| Compound | Symmetry | System | Functional | Remark | Result |
|---|---|---|---|---|---|
| monoclinic ZrO2 | P21/c | Zn on Zr's site, charge -1, spin 1/2, about C1 symmetry, nucleus: Zr with 7 O at 2.06 to 2.28 Å, 2.13 Å from the atom with the most spin | r2SCAN on HSE06 geometries | this charge is never the stable one | quadrupole coupling eQVzz/h of ⁹¹Zr 18.8 MHz; net spin on the atom (in its Voronoi cell) -0.010 electrons |
| HfZrO₄ | Pc, No. 7 | substitutional Si impurity at the Hf site neighboring a substitutional Ga impurity at the Hf site (Si_Hf–Ga_Hf), polar orthorhombic phase, Hf and Zr in alternate (001) planes, charge 0, spin 1/2, about C1 symmetry, nucleus: Zr with 7 O at 2.04 to 2.33 Å, 3.45 Å from the atom with the most spin | PBEsol on HSE06 geometries | a lower, rearranged state exists; the sign means little, as η is near 1 | quadrupole coupling eQVzz/h of ⁹¹Zr -31.1 MHz |